DFT results

With PET-OMat-S (machine-learned potential), we obtain for Ga2Co2ZnMn3N2 in Fmmm, No. 69 (remark: doubtful: the cell and its end members may not have kept one structure) an enthalpy of mixing ΔH_mix from the P4/mmm end members Mn2CoGaN and Zn2CoGaN of 23.66 meV atom⁻¹.